Calculated properties

Calculations on substitutional Zr on the Pt site (Zr_Pt) in half-Heusler PtTiGe (1 in 8) with DFT (PBEsol) yield a calculated gap between filled and empty levels of 0.000 eV.

With BEEF-vdW, we obtain for the (1 1 0) face of CuAuNi₂ [P4mm, tetragonal] (7.7 Å film) a net magnetic moment of 0.26 μB per atom.

Calculations on HAlSO₅ [C2/c, monoclinic] with r2SCANh yield a calculated widest gap near the Fermi level of 7.625 eV and a calculated gap between filled and empty levels of 7.625 eV.

Calculations on HgCd₄S₄Te [Cm, monoclinic] with Stillinger-Weber (force field) yield a bulk modulus of 58 GPa.

Calculations on Al₈IrTiHf [I4/mmm, tetragonal] with TM yield a density of states within about 0.4 eV of the Fermi level of 0.419 states/eV per atom.

Calculations on Se substituting for Te in Y4C2Te [P21/m] (1 in 4) with r2SCAN+SOC (remark: doubtful: it includes the strain energy of another functional's geometry) yield a substitution energy of -0.80 eV.

Calculations on RbLiZnSe2 [I-4m2] with DFT (PBEsol) yield an elastic constant C44 of 13.91 GPa, a Poisson's ratio (Hill average) of 0.241, a longitudinal speed of sound in a polycrystal of 3.448 km/s, a transverse speed of sound in a polycrystal of 2.013 km/s and an elastic Debye temperature of 231.6 K.

With DFT (PBEsol), we obtain for Li₂RbKTe₂ [P4mm, tetragonal] a bulk modulus of 20 GPa.